DFT results

| Crystal | Symmetry | Case | Method | Remark | Result | observed |
|---|---|---|---|---|---|---|
| CaIn5N2 (calcium indium nitride) | P-3m1 | wavelength: 633, thickness: 10 | r2SCAN+rVV10 | - | b* color value (+ yellow, − blue) 6; metric chroma (C*) 6; integrated solar absorptance A_sol of an optically flat surface 25 %; daylight transmittance at a film thickness of 10 nm 27 %; width of the hyperbolic energy window 0.13 eV; polarised reflectance contrast ΔR at 633 nm 18 points | - |
| Tc5Si3 (technetium silicide) | I4/mcm | - | r2SCAN meta-GGA | - | transport spin polarisation Pt (negative for minority spin) 0.0 %; smallest principal value of the plasma frequency tensor 2.47 eV; largest principal plasma frequency 3.67 eV; resistivity × mean free path (ρλ) 14.5 10⁻¹⁶ Ω m²; product of bulk resistivity and mean free path along the most favourable axis 10.3 10⁻¹⁶ Ω m²; highest ρλ among the transport axes 18.4 10⁻¹⁶ Ω m² | - |
| La2MgO4 | Cmce | - | r2SCAN meta-GGA | without LO-TO splitting | highest optical phonon frequency at Γ 674 cm^-1 | - |
| double perovskite MgBa2TeO6 | - | - | a calculation of effective masses (r2SCAN on HSE06's structure, without spin-orbit coupling) | - | magnitude of the exchange splitting of the valence band edge 0.00 eV | - |
| KLiHfTe3 (potassium lithium hafnium telluride) | Cmcm | - | r2SCAN meta-GGA | - | ε∞ 8.90; min. optical phonon freq. 29 cm^-1; highest phonon frequency at Γ with the non-analytical term correction 390 cm^-1; highest principal index of refraction 3.43; largest principal Born effective charge of Hf 8.55 e | - |
| hexagonal SnFe | - | - | r2SCAN meta-GGA | - | largest site-resolved magnetic moment 2.60 μB; magnetic polarization J 0.76 T; magnitude of the spin polarisation P at the Fermi energy 7 %; min(E_non-FM) − EFM 12 meV per magnetic atom | ordered moment = 1.55 μB (for Fe, 4.2 K) |
| Rh2UB2C | I4/mmm | - | r2SCAN meta-GGA | the magnetic order is undecided | net spin moment 0.00 μ_B/atom | - |
| molybdomenite (PbSeO3) | - | - | rev-vdW-DF2 | - | formation energy from the elements -1.12 eV atom⁻¹ | formation enthalpy = -537.6 kJ/mol (monoclinic, 298 K) |
| Li-Hf-Rh compound LiHfRh2 | Fm-3m | - | r2SCAN, from the optical spectrum | - | intraband plasma frequency 5.65 eV | - |
| K2Ga2O(BO3)2 | P321 | gap: G0W0 | the Bethe-Salpeter equation (on r2SCAN's bands) | - | BSE-calculated electron–hole binding energy of the lowest-lying spin-singlet exciton 0.928 eV; energy offset ΔE of the lowest optically bright exciton from the lowest singlet state 0.000 meV; energy of the first non-dark singlet exciton relative to the lowest singlet 0.000 meV; total oscillator strength of the first bright excitonic transition 0.22 per nm³; oscillator strength f of the lowest-energy bright exciton, maximized over light polarization 0.3 per nm³; E(S1) − E(T1) 278.1 meV | - |
| La3ZnCl3 | Pm-3m | - | r2SCAN+rVV10 | - | net spin moment 0.00 μ_B/atom | - |
| BaIrSn3 | I4mm | - | r2SCAN meta-GGA | - | formation energy from the elements -0.58 eV atom⁻¹ | - |